First-principles data

HgZnTe2 (R3m), Sb incorporated on the Zn sublattice, 1 in 7
functional: r²SCAN
remark: doubtful
substitutional energy: 2.23 eV

hexagonal pentatitanium trisilicide, Ga incorporated on the Si sublattice, 1 in 12
functional: PET-MAD-S 1.6 (machine-learned potential)
substitutional energy: 0.85 eV

ZnO (F-43m), Al substituting for Zn, 1 in 16
functional: PBEsol
substitutional energy: -3.06 eV

Li6F5Cl (P2/m), O incorporated on the F sublattice (site 2 of 3), 1 in 10
functional: PBE
substitutional energy: 3.99 eV

WSeTe (P63mc), Sb incorporated on the Se sublattice, 1 in 8
functional: r2SCAN+D3(BJ)
substitutional energy: 2.11 eV

GeSe (germanium monoselenide), C incorporated on the Ge sublattice in a sheet, under +0.75% of biaxial strain in its plane, 1 in 16
functional: PET-OMAD-S (machine-learned potential)
substitutional energy: 3.63 eV

TiN (P63/mmc), C substituting for N, 1 in 18
functional: PBEsol
substitutional energy: 2.31 eV

VTiSi2 (Cmmm), Mn substituting for V, 1 in 8
functional: r²SCAN
substitutional energy: 0.40 eV